Calculated properties

Task: estimate the harmonic transition-state theory on optB88-vdW//rev-vdW-DF2 result for BH₃* + F* → BH₂* + HF* on Rh(111) (11.9 F/nm² precoverage) (in-plane cell area 1.01 nm²) (remark: the same calculation in rev-vdW-DF2 missed its lab check on clean surfaces' barriers; only an estimate, as no saddle converged).
Answer: log10 of the site-normalized forward rate constant in s⁻¹ at unit coverages, 200 °C 9.0, log10 of the site-normalized forward rate constant in s⁻¹ at unit coverages, 300 °C 9.8 and log10 of the site-normalized forward rate constant in s⁻¹ at unit coverages, 400 °C 10.3

Task: estimate the harmonic transition-state theory on RPBE//rev-vdW-DF2 result for the reaction Ir(hfac)(CO)2* → Ir(CO)2* + hfac* on Ir(111) precovered with 6.2 CH3 per nm² (1.61 nm² cell, hfac: hexafluoroacetylacetonate) (remark: the barrier may be too high, as the path starts above the reactants' lowest state; may be too fast, as any rise to the separated fragments isn't counted; the reactant is unbound in this method, so this means little).
Answer: log10(k1/s⁻¹), forward step, T = 200 °C -21.7, log10(k1/s⁻¹), forward step, T = 300 °C -15.7 and log10(k1/s⁻¹), forward step, T = 400 °C -11.4

Task: estimate the harmonic transition-state theory on rev-vdW-DF2 result for the reaction MoO2(acac)2* + H* → MoO2(acac)* + Hacac* on Mo(321) (Hacac: acetylacetone (enol), acac: acetylacetonate) (remark: this method missed its lab check on barriers; a lower path, on which other bonds change too, may exist; the barrier may be far too high, as the path may not begin at the reactant's lowest pose; only an estimate, as no saddle converged).
Answer: log10 of the site-normalized forward rate constant in s⁻¹ at unit coverages, 200 °C -8.9, log10 of the site-normalized forward rate constant in s⁻¹ at unit coverages, 300 °C -5.0, log10 of the site-normalized forward rate constant in s⁻¹ at unit coverages, 400 °C -2.3 and log10 of the reverse rate constant in s⁻¹ at 300 °C, per site at unit coverages -8.9